Computed values

Formula & Symmetry & System & Functional & Result \\
\hline
Si2S3Se & Cm & As substituting for S (site 2 of 3), 1 in 24 & TASK & calculated gap between filled and empty levels 1.570 eV \\
Ti2NiZn5 & I4/mmm, No. 139 & neutral Ni antisite on the Ti site, 32-atom cell, μi = μi(pure element) & r²SCAN+rVV10 & formation energy 0.13 eV \\